Computed values

Formula; Space group; Case; Method; Remark; Total magnetic moment per atom [μ_B/atom]
FePt₄Zn; P4/mmm, tetragonal; -3% equibiaxial strain in (001); AM05; -; 0.6
Hf₃Zr₂CrN₆; P2/m, monoclinic; uniaxial strain ∥ [100]: +2%; DFT-PBEsol; doubtful; 0.2
Mo3CrN4; R-3m; -; DFT-PBEsol; doubtful; 0.3
Fe₃Sn₄; C2/m, monoclinic; at 1.5 GPa; DFT-r2SCAN; -; 0.0
Co2Ni9As; P4/mmm; -; v2-sregTM; -; 0.7
Y₃CoAlS₇; P6₃, hexagonal; -; DFT-PBEsol; -; 0.1
CoAu₂Ni₂; I4mm, tetragonal; with the lattice vectors of CoPd₂Ni₂; DFT-PBEsol; -; 0.5
C₆H₁₅Cl₃CuN₂O; Pna2₁, orthorhombic; at 1.5 GPa; DFT (LDA); doubtful: the run may have ended in a false, metastable or unconverged electronic or spin state; 0.0
MnZn; P4/mmm, tetragonal; magnetic ordering: UUD; DFT-PBEsol; -; 0.4
Cs₂NiRhS₄; P2/c, monoclinic; uniaxial strain ∥ [010]: -3%; HSE12; -; 0.1
Ag2CoSnS4; I-4; +1% biaxial strain in the (001) plane, other dimensions held; DFT-PBEsol; -; 0.0
Sc₃Co₂Ga; P4/mmm, tetragonal; ferromagnetic (110) planes stacked antiferromagnetically; DFT-r2SCAN; -; 0.0
MoRu6Co3; P3m1; +3% biaxial strain in the (10-10) plane; DFT-HSE06; doubtful: the cells may be in different spin or electronic states, so their differences needn't come from the stated change; 0.7
C14H20CuF12N2O2; P2/c; -; rev-vdW-DF2+U; -; 0.0
CrPt₆Bi; P4/mmm, tetragonal; -; optPBE-vdW; -; 0.4
Ca2MnO4; I4/mmm; on the lattice of Ca2TaO4; DFT-PBEsol; -; 0.4